First-principles data

O vacancy near the interface of amorphous Al₂O₃ on monolayer MoS₂, distance to interface 2 = 6.3 Å, in a-Al₂O₃, Al coordination number 3
functional: r2SCAN+rVV10
remark: one site in one model; shallow levels aren't counted; includes a wider rearrangement of the stack; a lower structure may be missing
stable charge across the gap of monolayer MoS2: 2 e